We ran r²SCAN+rVV10 on Th3IrO4H5 (P4/mmm) (remark: the magnetic order is undecided) and found that its magnetic moment is 0.00 Bohr magnetons per atom.
When SrWBS5 (Cmme) is calculated with r²SCAN, the magnetic moment is 0.00 Bohr magnetons per atom.
When rock-salt SnTe is calculated with r²SCAN+rVV10, the magnetic moment is 0.00 Bohr magnetons per atom.
We ran r²SCAN+rVV10 on CsRb2AuPb3Sn (Pmn21) and found that its magnetic moment is 0.00 Bohr magnetons per atom.
We ran r²SCAN on Mn5SiO12 (Cmmm) and found that its magnetic moment is 0.00 Bohr magnetons per atom.
When InNbS2 (P-6m2) is calculated with r²SCAN, the magnetic moment is 0.00 Bohr magnetons per atom.
When PbYF7 (P21) is calculated with r²SCAN, the magnetic moment is 0.00 Bohr magnetons per atom.
When BiRu2O5 (P21/m) is calculated with r²SCAN+rVV10, the magnetic moment is 0.00 Bohr magnetons per atom.
We ran r²SCAN on SmAsS (Pnma) (remark: 4f moments left out) and found that its magnetic moment is 0.00 Bohr magnetons per atom.
When ScGe3As5 (P4/nmm) is calculated with r²SCAN+rVV10, the magnetic moment is 0.00 Bohr magnetons per atom.
We ran r²SCAN+U on NiCo3F12 (C2/c) and found that its magnetic moment is 0.00 Bohr magnetons per atom.
When MgTiNi2 (Fm-3m) is calculated with r²SCAN, the magnetic moment is 0.00 Bohr magnetons per atom.